Simulation summary

* a-Ga-Zn-O (cation ratio Ga:Zn = 1:2), O atom (bonded to 2 Ga and 2 Zn; to 1 Ga and 2 Zn without the defect; 2.95 Å from the defect) at interstitial H (charge -1; as H on metal; nearest metals Ga at 1.5 Å, Ga at 2.6 Å, Zn at 2.9 Å, Zn at 3.0 Å and Ga at 3.1 Å): DFT (r2SCAN) (remark: not checked against measurements; a learned potential made the glass; usually not the lowest form at this charge; includes a lasting rearrangement of the glass; without the cell's charged background, about 0.2 eV higher per unit of positive charge; with the core hole its sign may differ) initial-state ΔBE(O 1s) vs. the O mean in the defect-free film 0.44 eV, initial-state O 1s core-level shift (CLS) from the same atom's binding energy in the pristine structure 0.45 eV